Calculated properties

monoclinic Al₃O₆Sc (Pm)
functional: LDA
remark: doubtful: it includes the strain energy of another functional's geometry
formation energy per atom: -3.3 eV atom⁻¹

Ni3Pd (Pmmn)
functional: PBEsol
remark: doubtful: it includes the strain energy of another functional's geometry
formation energy per atom: 0.1 eV atom⁻¹

rhombohedral As₂SeTe₂ (R3m)
functional: PBE+D3(BJ)
formation energy per atom: 0.0 eV atom⁻¹

tetragonal BaO₆PbSn₂ (P4/mmm)
functional: PBEsol
formation energy per atom: -1.9 eV atom⁻¹

Y2AsPS8 (I-4m2)
functional: vdW-DF-cx
formation energy per atom: -1.0 eV atom⁻¹

VTaSi2 (Pmmm)
functional: PET-OMat-S (machine-learned potential)
formation energy per atom: -0.2 eV atom⁻¹

cubic AlMnRuTa (F-43m)
functional: SevenNet-0 (machine-learned potential)
formation energy per atom: -0.6 eV atom⁻¹

Li2SbNbO6 (R3)
functional: PBE
formation energy per atom: -2.1 eV atom⁻¹

orthorhombic rubidium triiodoplumbate (Cmcm)
functional: PBEsol
formation energy per atom: -1.2 eV atom⁻¹

rhombohedral CNZr₂ (R-3m)
functional: LDA
formation energy per atom: -1.7 eV atom⁻¹

tetragonal GePdSi (P4/nmm)
functional: MACE-MPA-0 (machine-learned potential)
formation energy per atom: 0.0 eV atom⁻¹

trigonal Co₂RuSi₆ (P-3m1)
functional: PBE
formation energy per atom: -0.4 eV atom⁻¹

TaW2Ge3Si3 (Cm)
functional: PET-OMAD-S (machine-learned potential)
formation energy per atom: -0.3 eV atom⁻¹

cubic AgAl₅Se₈ (F-43m)
functional: PBE
formation energy per atom: -0.7 eV atom⁻¹

Pb2ZnS2Se (Cm)
functional: PET-OMat-S (machine-learned potential)
remark: doubtful: the cell's symmetry or starting geometry may have kept it from a lower structure
formation energy per atom: -0.5 eV atom⁻¹

hexagonal AuGa₃ (P6₃/mmc)
functional: rVV10
remark: doubtful: it includes the strain energy of another functional's geometry
formation energy per atom: 0.0 eV atom⁻¹

Zr2GeSi3 (C2)
functional: MS2
remark: doubtful: it includes the strain energy of another functional's geometry
formation energy per atom: -0.5 eV atom⁻¹

BaAl2TiO6 (I-42m)
functional: r²SCAN
remark: doubtful: it includes the strain energy of another functional's geometry
formation energy per atom: -3.0 eV atom⁻¹

trigonal S₃Se₃Te₂Zn₈ (P3m1)
functional: PBE+D3
formation energy per atom: -0.6 eV atom⁻¹

rhombohedral AsCaTe₃ (R-3)
functional: LDA
remark: doubtful: it includes the strain energy of another functional's geometry
formation energy per atom: -0.5 eV atom⁻¹

monoclinic Mo₃S₆Se₂Ta (Pm)
functional: LDA
remark: doubtful: it includes the strain energy of another functional's geometry
formation energy per atom: -1.1 eV atom⁻¹

trigonal ordered NbS₁.₅Se₀.₅ (P3m1)
functional: LDA
remark: doubtful: it includes the strain energy of another functional's geometry
formation energy per atom: -1.1 eV atom⁻¹

cubic CePdSn (F-43m)
functional: r²SCAN
formation energy per atom: -0.8 eV atom⁻¹

monoclinic Cd₈SSe₃Te₄ (C2/m)
functional: PET-MAD-S 1.6 (machine-learned potential)
formation energy per atom: -0.5 eV atom⁻¹